Q: What does ωB97M-V/SMD//B3LYP-D4 give for the aqueous oxidation of the Si-Si bond of SiH3-SiH3 (a cluster model of silicon) by HO2⁻ (3 further explicit waters, etchant at 1 mol/L, an alternative to the lowest path found, multistep oxidation) (remark: this method missed its lab check)?
A: The activation free energy at 25 °C (largest rise from the reactants or any earlier minimum) is 56.8 kJ/mol.

Q: What does ωB97M(2)//PBE0-D3(BJ) give for the gas-phase reaction Lu(NEtMe)3 → LuH(NEtMe)2 + MeN=CHMe (remark: not checked against measurements)?
A: The ΔH_rxn at 298 K is 179.1 kJ/mol.

Task: estimate the optB88-vdW//r2SCAN+rVV10 result for the reaction O-H* + GaMe3 → O-GaMe2* + CH4 (GaMe3 = trimethylgallium) on amorphous HfO2 surface bearing 6.7 OH groups per nm² (1.19 nm² cell) (remark: not checked against measurements; one patch of a glass that a learned potential made).
Answer: E(adsorbed products) − E(separated reactants) -2.31 eV, ΔE, separated reactants → separated products -2.05 eV and energy required to desorb the gaseous product 0.26 eV

Task: estimate the RPBE result for Nb at the Σ5 (001) twist GB in bcc Mo (one solute atom per 0.99 nm²) (remark: only its sign in r2SCAN was checked against measurements).
Answer: Rice-Wang change in cleavage work per impurity atom (negative when embrittling), impurity at its minimum-energy site on either cleaved surface 0.00 eV

Task: estimate the r2SCAN meta-GGA result for Al-substituted In2O3 (Ia-3, 3.12% of In atoms replaced, dopant density 9.5×10²⁰ cm⁻³) (periodic array of neutral dopants, site beside 6 O, at the undoped r2SCAN lattice, site symmetry -3, no spin-orbit coupling) (remark: not checked against measurements; another form is close in energy, and other methods may prefer it).
Answer: root-mean-square matrix element for electron scattering by dopants, multiplied by the cell volume, at wavevector transfer 0.62 Å⁻¹ and 1.21 eV from the band edge 22 eV Å³

Task: estimate the LAK on r2SCAN geometries result for an O atom (bonded to 2 In and 1 Zn; 2.86 Å from the defect) at an O vacancy (charge +2; the missing O was bonded to 1 In, 1 Ga and 1 Zn; nearest metals Zn at 2.0 Å, Ga at 2.3 Å, In at 2.5 Å, Ga at 3.1 Å and Ga at 3.3 Å) in InGaZnO4 in the amorphous state (remark: such values missed their lab check; a learned potential made the glass).
Answer: ¹⁷O QCC (C_Q) 4.30 MHz

Q: What does RPBE//rev-vdW-DF2 give for Ta(NH2)(HF)F* → Ta(NH2)F* + HF* on the N-terminated ε-TaN(10-11) surface (remark: freeing the products takes more than this barrier; a reactant or product has no intact minimum; the top lies below the separated reactants or products)?
A: The activation energy from the adsorbed reactant is -0.06 eV.

Task: estimate the LAK on r2SCAN geometries result for an O atom (bonded to 1 In and 2 Zn; 3.52 Å from the defect) at an O vacancy (charge 0; the missing O was bonded to 2 In and 2 Zn; nearest metals In at 2.0 Å, Zn at 2.0 Å, Zn at 2.1 Å, In at 2.4 Å and Zn at 3.4 Å) in amorphous In-Zn oxide (In:Zn = 1:2) (remark: such values missed their lab check; a learned potential made the glass; it may ionize in a larger cell).
Answer: ¹⁷O QCC (C_Q) 4.46 MHz

Task: estimate the ωB97M-V/SMD//B3LYP-D4 result for the third transition state in the aqueous cleavage of the In-O bond of In(OH)2(H2O)-OSi(OH)3 (a cluster model of a silicate of In) by HF (3 further explicit waters, etchant at 1 mol/L, a path on which the metal first binds the new group; at this point: In-O breaks).
Answer: In(central)–O(leaving) Wiberg index 0.07, IAO partial charge of the central In 1.63 e and IAO charge on the leaving O -0.90 e

Task: estimate the r2SCAN+rVV10 result for the reaction GeH2(g) → GeH2* (addition to dangling bonds; the Ge atom bridges the two sites) at neighbouring atoms of two dimers in one row (bare Ge and bare Ge) on clean (001) surface of germanium with 2×1 periodicity (2.56 nm² cell) (remark: not checked against measurements).
Answer: reaction energy relative to the separated reactants -2.55 eV

Task: estimate the PBE0-D3(BJ)//ωB97X-D3(BJ) result for the gas-phase ion-pair formation e⁻ + BMe2(OAc) → BMe2⁺ + OAc⁻ + e⁻ (remark: not checked against measurements).
Answer: thermodynamic threshold (T = 0 K) 8.54 eV

Task: estimate the r2SCAN meta-GGA result for an O vacancy near an interface of the HfO2/SiO2/Si(001) stack (4.5 Å into the amorphous HfO2 from interface 2, the first interface of SiO2 with HfO2, at a site bonded to 3 Hf) (remark: one site in one model; one charge is only metastable; the glass itself may hold the carrier; not converged with the cell's size; a lower structure may be missing; the same calculation in HSE06 missed its lab check).
Answer: E(+2/0) − E_V, with E_V of Si 1.07 eV

Q: What does rev-vdW-DF2//r2SCAN+rVV10 give for the etch step ClF3(g) → ClF2 (near the surface, with no covalent bond to it) + F (on 1 S), where the ClF2 is held as an anion (ClF3 breaking its Cl-F bond) on monolayer MoS2 (1.40 nm² cell) (remark: not checked against measurements)?
A: The binding energy of the reactant on the surface before reaction (negative if bound) is -0.38 eV and the reaction energy from the separated reactants to the product is -0.44 eV.

Q: What does LAK on r2SCAN geometries give for an O atom (bonded to 4 In; 2.94 Å from the defect) at an O vacancy (charge +2; the missing O was bonded to 4 In; nearest metals In at 2.4 Å, In at 2.5 Å, In at 2.6 Å, In at 3.1 Å and In at 3.2 Å) in non-crystalline In-Ga oxide of metal composition In:Ga = 3:1 (remark: such values missed their lab check; a learned potential made the glass; includes a lasting rearrangement of the glass)?
A: The ¹⁷O QCC (C_Q) is 2.17 MHz.

Q: What does harmonic transition-state theory on RPBE//rev-vdW-DF2 give for the reaction Ti(cyclo[CCHCHCHCHCH])* → Ti* + cyclo[CCHCHCHCHCH]* on Al-terminated γ-TiAl(110) (remark: may include the slab's own magnetism; no saddle was found on the path)?
A: The log10 of the forward rate constant in s⁻¹ at 200 °C is -1.4, the log10 of the forward rate constant in s⁻¹ at 300 °C is 1.4 and the log10 of the forward rate constant in s⁻¹ at 400 °C is 3.4.

Task: estimate the harmonic transition-state theory on r2SCAN+rVV10//rev-vdW-DF2 result for the reaction Ru(C6H6)(chd)* → Ru(chd)* + C6H6* on Ru(10-15) (chd: 1,3-cyclohexadiene) (remark: the same calculation in rev-vdW-DF2 missed its lab check on barriers; no saddle, as the path falls straight to the products).
Answer: log10 of the forward rate constant in s⁻¹ at 200 °C 11.1, log10 of the forward rate constant in s⁻¹ at 300 °C 11.5, log10 of the forward rate constant in s⁻¹ at 400 °C 11.8, log10 of the site-normalized backward rate constant in s⁻¹ at unit coverages, 300 °C -6.4 and reactive sticking coefficient at 300 °C (log10) 0.0